Stillinger-Weber (force field) run on CdZn5STe3Se2 (Cm) finished: Hill-averaged shear modulus GH = 30.33 GPa, polycrystalline Young's modulus (Hill) = 79.81 GPa, ω_max(Γ) of the simulation cell = 416.0 cm-1, E_mix (ref. CdZn5SSe5 and CdZn5STe5, both Cm) = 15.61 meV per atom, Poisson's ratio (Hill) = 0.316, isotropic aggregate VP = 4.558 km s⁻¹
GGA-PBEsol run on Mg2Cd2STe3 (Cm), -3.6% biaxial strain in the (001) plane finished: volume = 30.0 Å^3/atom